Within PBEsol, the neutral Fe vacancy (V_Fe) in α-iron(II) sulfate (36-atom cell, from the pure elements) (remark: doubtful: it relaxed to a cell whose proportions differ from the given one's by over 8%) is found to have an E_form of -0.3 eV.
A neutral Ti antisite on the Si site (Ti_Si) (site 3 of 3) in Ti₄Si₃Ge [P2/m] (32-atom cell, from the pure elements) was studied in r2SCAN, where its E_form equals 0.5 eV.